Q: What does r2SCAN meta-GGA give for Ag2GeS3 (Cmc21, orthorhombic) (remark: without LO-TO splitting)?
A: The highest-frequency Γ mode without LO–TO splitting is 415 cm-1.